Formula  Space group  Case  Functional  Remark  Result
ZrSi2  No. 63  C bound to the Zr vacancy, C next to 3 Si and 1 Zr  RPBE on rescaled r2SCAN geometries  not checked against measurements  binding energy of interstitial C to the vacancy (positive if they attract, without zero-point energy) 1.10 eV; binding energy of interstitial C to the vacancy (positive if they attract, with zero-point energy from r2SCAN) 1.11 eV
formation of W(N(CH3)2)(CH3)5 and SiH3CH3 from W(CH3)6 and SiH3N(CH3)2 by gas-phase ligand exchange  -  -  ωB97X-D3(BJ)  -  W-C distance (reacting bond in the first reactant) 2.13 Å; W-C Mayer bond order (reacting bond in the first reactant) 1.09; Hirshfeld charge on the W in the first reactant 0.64 e; Si-N distance (reacting bond in the second reactant) 1.72 Å; Si-N Mayer bond order (reacting bond in the second reactant) 1.11; Hirshfeld charge on the Si in the second reactant 0.34 e
hydroxylated α-Al2O3(0001), with 15.3 bridging OH per nm²  -  C atom (bonded to H and 2 C; one of 3 alike) of intact adsorbed In(acac)3, coverage 0.73 per nm²  r2SCAN ΔSCF on r2SCAN+rVV10 geometries  not checked against measurements  core-level C 1s binding-energy shift (relative to C bonded to H and 2 C in gaseous In(acac)3) -0.76 eV; initial-state part of the C 1s shift (relative to C bonded to H and 2 C in gaseous In(acac)3) 0.04 eV; final-state (screening) part of the C 1s shift (relative to C bonded to H and 2 C in gaseous In(acac)3) -0.80 eV
macedonite (PbTiO3)  -  Br substitutional on O, on the 1b site with 1 Ti neighbours at a mean 1.76 Å, with the pure elements as reservoirs  r2SCAN with HSE06 band edges  not checked against measurements  formation energy with Fermi level in mid gap 3.13 eV; most stable charge with Fermi level in mid gap 1 e
rutile-structured GeO2 (110) surface without adsorbates  -  etch step CF3I(g) → CF3 (on 1 O) + I (on 1 Ge) (CF3I breaking its C-I bond), 1.07 nm² cell  r2SCAN+rVV10  sensitive to the slab's thickness  change in the cell's outward dipole (with the products adsorbed, from the surface before the step) 0.04 e Å
post-reaction complex for the gas-phase ligand metathesis SiHCl2CH2CH3 + Zn(C2H5)2 → SiHCl(CH2CH3)2 + Zn(C2H5)Cl  -  singlet  r2SCAN-D4//ωB97X-D3(BJ)  not checked against measurements  enthalpy at 298 K relative to the separated reactants -101.5 kJ/mol
cubic Sc2O3  No. 206  complex formed by an Al substitutional on Sc and an Al substitutional on Sc, charge +1, C1 symmetry  RPBE at r2SCAN's lattice  -  mean distance from Al to 3 O neighbours (for the defect's Al with the shorter distance to its nearest O) 1.893 Å; mean distance from Al to 5 O neighbours (for the defect's Al with the longer distance to its nearest O) 1.955 Å
α-cristobalite SiO2(101) surface with 4.9 Cl atoms per nm²  -  recoil ejection of Si from the surface, kick along the outward normal to the Si atom, which has 4 Si-O bonds to the surface and lies 3.37 Å below the highest atom, 1.63 nm² cell at 0 K, one trajectory after a recoil of 28.59 eV, the departing fragment being the kicked atoms with any ligands that hung on them, less any that have broken away  r2SCAN molecular dynamics  -  magnetic moment within the departing fragment's atomic spheres (at 40.45 fs) 0.03 μB; magnetic moment within the departing fragment's atomic spheres (at 49.3 fs) 0.00 μB; magnetic moment within the departing fragment's atomic spheres (at 61.23 fs) 0.00 μB; magnetic moment within the departing fragment's atomic spheres (at 76.14 fs) 0.00 μB; magnetic moment within the departing fragment's atomic spheres (at 101 fs) 0.00 μB; magnetic moment within the departing fragment's atomic spheres (at 132.15 fs) 0.13 μB